[DFT-PBEsol] Al3Sc (Pm-3m), randomly placed Nb atoms on Sc sites, 5.8 per 100 lattice sites, or 23% of the Sc sites: d_min(Nb–Nb) = 4.01 Å, minimum interatomic distance r_min for Nb-Sc pairs = 4.00 Å, minimum interatomic distance r_min for Nb-Al pairs = 2.81 Å, d_min(Sc–Sc) = 4.01 Å, minimum interatomic distance r_min for Sc-Al pairs = 2.84 Å, d_min(Al–Al) = 2.80 Å